DFT results

Formula, Space group, System, Method, Result
AgTe, "F-43m, cubic", -, PBE, average DOS within approximately ±0.2 eV of the Fermi level 0.895 states/eV per atom; Fermi velocity averaged over the Fermi surface 5.453 10⁵ m/s
InNaO, "P4/mmm, tetragonal", (001)-plane biaxial strain: +0.75%, revTPSS, average DOS within approximately ±0.2 eV of the Fermi level 0.222 states/eV per atom; Fermi velocity averaged over the Fermi surface 5.351 10⁵ m/s
TaRuIrCo, "Pmmm, orthorhombic", +0.8% strain applied along the [100] axis, PBEsol, average DOS within approximately ±0.2 eV of the Fermi level 0.856 states/eV per atom; Fermi velocity averaged over the Fermi surface 3.922 10⁵ m/s; elastic strain energy 0.600 meV/atom; uniaxial tensile stress (negative in compression) 1.992 GPa
AgGaSSe, "R3m, rhombohedral", -, rev-vdW-DF2, average DOS within approximately ±0.2 eV of the Fermi level 0.386 states/eV per atom